Computed values

Compound  Space group  Method  Result
tetragonal ZrP2S6  P4_2/m, No. 84  DFT-r2SCAN  shortest P–S bond length 2.01 Å; shortest Zr–S bond length 2.61 Å
tetragonal strontium copper phosphide SrCu6P2  P4/mmm, No. 123  DFT-r2SCAN  unscreened Drude plasma energy 4.94 eV; lowest principal unscreened plasma frequency 4.47 eV; lowest plasmon energy 15.02 eV; negative of the ratio of the real to the imaginary part of the permittivity at 633 nm 0.22; solar absorptivity of the opaque material 47 %; visible light transmittance of a 10 nm film 40 %
Y3Sc2S7  Cm  DFT-r2SCAN  unscreened Drude plasma energy 2.10 eV; lowest principal unscreened plasma frequency 0.79 eV; lowest plasmon energy 1.20 eV; onset of interband transitions 0.99 eV; width of the transparency window above the plasmon 0.00 eV; solar absorptivity of the opaque material 76 %
orthorhombic AgSO4 (silver(II) sulphate)  Pnma, No. 62  DFT-r2SCAN  formation energy relative to the convex hull 0.0 meV per atom; crystal binding energy relative to isolated atoms 3.87 eV per atom; D_calc 4.18 g/cm3